Calculated properties

an O vacancy with added H near the interface of amorphous La2O3 on amorphous SiO2, 1.6 Å into the amorphous SiO2 from interface 1 by hybrid DFT (HSE06) (remark: one site in one model; the passivant doesn't stay bonded at the defect; its depth differs with its charge; this method missed its lab check) → transition level above valence band of amorphous La2O3 (+1/-1) 3.63 eV
am-Ga2O3, O atom (bonded to 3 Ga; 2.56 Å from the defect) at an O vacancy (charge 0; the missing O was bonded to 4 Ga; nearest metals Ga at 2.0 Å, Ga at 2.1 Å, Ga at 2.3 Å, Ga at 2.3 Å and Ga at 3.1 Å) by HSE06 on r²SCAN geometries (remark: such values missed their lab check; a learned potential made the glass) → quadrupole coupling C_Q of ¹⁷O 5.60 MHz
gaseous W(CO)(N2), name: carbonyl(dinitrogen)tungsten by B2GP-PLYP-D3(BJ)//ωB97X-D3(BJ) (remark: not checked against measurements; a ground state's spin is unsure; this method's vertical and adiabatic electronic energies are in an impossible order, so at least one is poor) → adiabatic electron affinity 1.99 eV
wurtzite GaN (P63mc), pair made of a tin-for-gallium substitution and interstitial fluorine, charge +1, spin 1/2, about C1 symmetry, nucleus: Sn with 4 N at 2.05 to 2.07 Å and 1 F at 2.23 Å, part of the defect, 4.08 Å from the atom with the most spin by PBEsol on HSE06 geometries → net spin on the atom (in its Voronoi cell) 0.001 electrons